Calculated properties

Formula & System & Theory & Remark & Quadrupole coupling C_Q of ¹⁷O [MHz] & Field-gradient asymmetry η \\
\hline
amorphous InGaZnO4 & O atom (bonded to 1 In and 2 Zn; 2.99 Å from the defect) at an O vacancy holding one H (charge +1; as H on metal; the missing O was bonded to 2 Ga and 2 Zn; nearest metals Zn at 1.7 Å, Ga at 1.7 Å, Ga at 2.3 Å, Zn at 2.6 Å and Zn at 3.6 Å) & r²SCAN & such values missed their lab check; a learned potential made the glass & 4.65 & 0.30 \\